Simulation summary

| Crystal | Symmetry | System | Functional | Result | measured |
|---|---|---|---|---|---|
| iron(II) oxide (FeO) | Pm-3n | - | r²SCAN+U | computed minimum direct band gap 0.32 eV | - |
| Li3BeH5 | Fm-3m | - | r2SCAN meta-GGA | net spin moment 0.0 μB/atom | - |
| inverse spinel magnesium indium sulfide | Imma | - | r2SCAN meta-GGA | ρ_calc 4.07 g cm⁻³; formation energy with respect to competing phases -7 meV/atom; cohesive energy 3.66 eV per atom | MgIn2S4 (spinel, Fd-3m): density 4.132 g/cm³ (X-ray density) |
| Be3Ni6Si2 | R-3m | compare: mixture | LDA against the same mixture | E(compound) − E(competing-phase mixture) in DFT-LDA 29 meV/atom | - |
| WMnCa2O6 | R3 | - | r²SCAN+U | E_form -2.8 eV per atom | - |
| chromium(III) sulfide (Cr2S3) | Pnma | - | r²SCAN+rVV10 | ρ_calc 3.75 g cm⁻³; cohesive energy 4.35 eV per atom | Cr2S3 (phase not stated): density 3.77 g/cm³ (292 K), cohesive energy 4.05 eV per atom (heats of formation) |
| LiCaP | P63/mmc | - | r2SCAN meta-GGA | modulus of elasticity in shear 45 GPa; elastic modulus (E) 106 GPa | - |
| BeFe | P4/mmm | - | DFT (PBE) | E_form -0.1 eV per atom | - |
| Lu2YbF8 | Cm | - | HSE06 hybrid DFT | computed minimum direct band gap 3.24 eV | - |
| palladium(II) fluoride (PdF2) | P-1 | - | r2SCAN meta-GGA | E_form -1.3 eV per atom | PdF2 (phase not stated): formation enthalpy -112 kcal/mol, or -1.62 eV/atom (298 K) |
| VScCO2 | P21/m | - | r²SCAN+rVV10 | average volume per atom 11 Å³/atom | - |
| Heusler AlVCo2 | - | - | r2SCAN meta-GGA | computed band gap Eg 0.0 eV | - |